r2SCAN + SOC run on C10H11N3O (No. 9) finished: valence-band spin splitting = 0.00 meV, magnitude of the conduction-band spin splitting = 0.00 meV
r2SCAN+rVV10 run on GaHg2AgTe4 (No. 121) finished: principal component of the electric field gradient at the silver site = 3.72 ×10²¹ V/m², asymmetry parameter η of the Ag EFG tensor = 0.00, principal component of the electric field gradient at the gallium site = 0.39 ×10²¹ V/m², asymmetry parameter η of the Ga EFG tensor = 0.00, unsigned quadrupole coupling constant (QCC) of Ga = 1.60 MHz, highest Ga NQR frequency = 0.800 MHz
GW (G0W0 from r2SCAN) run on SnC2O4 (No. 15) finished: calculated bandgap energy = 5.25 eV
r2SCAN+rVV10 run on Cs3NaMo2S8 (P-3m1) finished: m_h* (ab plane) = 1.5 m₀, c-axis hole mass m_h,c = 3.9 m₀
DFT (r2SCAN) run on filled skutterudite Os4LaAs12 finished: modulus of rigidity (G) = 90.2 GPa, Young's modulus = 224 GPa, negative ratio of transverse to axial strain = 0.24, density = 9.47 g/cm3, bulk modulus B = 145 GPa, universal anisotropic index = 0.05
DFT (r2SCAN) run on Sn2AlPt7 (No. 139) finished: mean ε2 over 800–2500 nm (interband only, no Drude term) = 40
DFT (r2SCAN) run on Ga4Rh5La2 (No. 69) finished: occupation n_5d per La atom = 1.9, DOS-weighted average of E − E_F over occupied La 5d states = -2.65 eV, occupation n_4f per La atom = 0.2, DOS-weighted average of E − E_F over occupied La 4f states = -1.80 eV, occupation n_4d per Rh atom = 8.4, DOS-weighted average of E − E_F over occupied Rh 4d states = -2.38 eV
DFT (r2SCAN) run on CaPd3In2 (P63/mmc) finished: intensity reflection coefficient at 450 nm = 44 %, intensity reflection coefficient at 550 nm = 53 %, intensity reflection coefficient at 633 nm = 70 %, intensity reflection coefficient at 650 nm = 72 %
DFT (r2SCAN) run on BaPd2Ga (Pmmn) (remark: metallic, and in good metals electrons carry most of the heat) finished: bulk-to-shear modulus ratio = 2.93, compressional wave velocity = 3.33 km s⁻¹, S-wave velocity V_S = 1.61 km s⁻¹, Debye sound velocity v_D = 1.81 km s⁻¹, Θ_D = 188 K, glass limit of κ_lat = 0.44 W m-1 K-1
DFT (r2SCAN) run on Cm2H4Te (No. 166) finished: E_f = -0.88 eV per atom
DFT (r2SCAN) run on Ni5LaAs2 (No. 71) finished: unsigned quadrupole coupling constant (QCC) of As = 43.0 MHz, highest As NQR frequency = 23.6 MHz
DFT (r2SCAN) run on Co3ZrHf2 (No. 123) finished: slope of ln(magnetic moment) vs. ln(volume) = 1.60, bulk modulus B = 145 GPa
DFT (r2SCAN) run on SnGaV4 (No. 123) finished: elastic modulus c11 = 201 GPa, elastic modulus c12 = 76.4 GPa, elastic modulus c13 = 70.1 GPa, elastic modulus c33 = 232 GPa, elastic modulus c44 = 108 GPa, elastic modulus c66 = 101 GPa
r2SCAN + SOC run on Mg2O5S (No. 12) finished: valence-band spin splitting = 0.00 meV, k-linear spin-splitting coefficient of the valence band = 0.00 eV Å, magnitude of the conduction-band spin splitting = 0.00 meV, CB spin-splitting coefficient α = 0.00 eV Å
DFT (r2SCAN) run on Ga2CuNi3Zr2 (No. 156) finished: elastic modulus c11 = 272 GPa, elastic modulus c12 = 119 GPa, elastic modulus c13 = 94.9 GPa, elastic modulus c33 = 265 GPa, elastic modulus c44 = 66.3 GPa, elastic modulus c14 = 1.8 GPa
r2SCAN+rVV10 shifted to the HSE06 gap run on Y3ErS6 (No. 148) (remark: 4f levels left out) finished: optical absorption edge at 1 μm⁻¹ (direct transitions only) = 3.76 eV, calculated absorption onset relative to the band gap = 0.14 eV, optical absorption edge at 10 μm⁻¹ (direct transitions only) = 4.07 eV, direct optical absorption coefficient α at λ = 589 nm = 0.00 per μm, ideal solar cell efficiency η (thickness L = 0.5 μm, direct absorption) = 0.5 %
DFT (r2SCAN) run on IrRh5Zr4 (No. 12) finished: Zr 4d PDOS at E_F (states/eV/Zr atom) = 0.34, Rh 4d PDOS at E_F (states/eV/Rh atom) = 0.31, Ir 5d PDOS at E_F (states/eV/Ir atom) = 0.33
r2SCAN+rVV10 run on Na4MgBr6 (Cc) finished: mean Bader atomic volume of sodium = 10.5 Å^3, mean Bader atomic volume of magnesium = 6.4 Å^3, mean Bader atomic volume of bromine = 47.0 Å^3
r2SCAN+U run on Mn2NdBaO5 (No. 123) finished: mean Bader atomic volume of barium = 22.4 Å^3, mean Bader atomic volume of neodymium = 15.6 Å^3, mean Bader atomic volume of manganese = 9.7 Å^3, mean Bader atomic volume of oxygen = 13.0 Å^3
DFT (r2SCAN) run on Nb4TiB6 (No. 65) (remark: metallic, and in good metals electrons carry most of the heat) finished: bulk-to-shear modulus ratio = 1.23, compressional wave velocity = 9.06 km s⁻¹, S-wave velocity V_S = 5.66 km s⁻¹, Debye sound velocity v_D = 6.23 km s⁻¹, Θ_D = 843 K, glass limit of κ_lat = 2.3 W m-1 K-1
DFT (r2SCAN) run on Sr3TaO6 (C2/m) finished: occupation n_5d per Ta atom = 2.3, DOS-weighted average of E − E_F over occupied Ta 5d states = -3.11 eV, occupation n_2p per O atom = 5.1, DOS-weighted average of E − E_F over occupied O 2p states = -1.63 eV
DFT (r2SCAN) run on Zr4SiN2 (No. 63) finished: electronic density of states at the Fermi level N(E_F) = 0.42 per eV per atom
DFT (r2SCAN) run on Sc6PdSb2 (P-62m) finished: mean atoms-in-molecules (AIM) charge on Sc = 1.31 e, mean atoms-in-molecules (AIM) charge on Pd = -3.30 e, mean atoms-in-molecules (AIM) charge on Sb = -2.27 e
r2SCAN+U+rVV10 run on Mo2K3Cl9 (No. 176) finished: m_h* (ab plane) = 5.3 m₀, c-axis hole mass m_h,c = 22 m₀
DFT (r2SCAN) run on Cd2Pd3Na3 (No. 189) finished: real dielectric function ε_1(633 nm) = -6.8, imaginary part of the dielectric function at 633 nm = 12
DFT (r2SCAN) run on CuSbS (Pnma) finished: solar absorptance α_s (opaque) = 61 %, visible light transmission (VLT) through a 10 nm film = 32 %, spectral extent of optical hyperbolicity = 0.00 eV, mean ε2 over 800–2500 nm (interband only, no Drude term) = 6.5
DFT (r2SCAN) run on LiLa2IrO6 (P21/c) finished: elastic modulus c11 = 187 GPa, elastic modulus c12 = 84.9 GPa, elastic modulus c13 = 87.8 GPa, elastic modulus c22 = 115 GPa, elastic modulus c23 = 73.8 GPa, elastic modulus c33 = 203 GPa
DFT (r2SCAN) run on Pd5V (No. 38) finished: E_f = -0.18 eV per atom
DFT (r2SCAN) run on FeZrGe2 (No. 55) finished: occupation n_4d per Zr atom = 3.2, DOS-weighted average of E − E_F over occupied Zr 4d states = -2.54 eV, occupation n_3d per Fe atom = 6.8, DOS-weighted average of E − E_F over occupied Fe 3d states = -2.66 eV, occupation n_4s per Ge atom = 1.4, DOS-weighted average of E − E_F over occupied Ge 4s states = -9.08 eV
DFT (r2SCAN) run on Sr4Cu3Ga (Pmm2) finished: mean Bader atomic volume of strontium = 24.0 Å^3, mean Bader atomic volume of copper = 33.1 Å^3, mean Bader atomic volume of gallium = 36.6 Å^3
DFT (r2SCAN) run on MoV3Hf2 (No. 166) finished: wavelength of the dip in reflectivity = 720 nm, reflectivity at the dip wavelength = 59 %
DFT (r2SCAN) run on ReCaRa2O6 (No. 225) finished: mean atoms-in-molecules (AIM) charge on Ra = 1.63 e, mean atoms-in-molecules (AIM) charge on Ca = 1.57 e, mean atoms-in-molecules (AIM) charge on Re = 2.82 e, mean atoms-in-molecules (AIM) charge on O = -1.27 e